C4H8O2 (P-1) | r2SCAN+rVV10 | splitting of the top two valence bands: 0.01 eV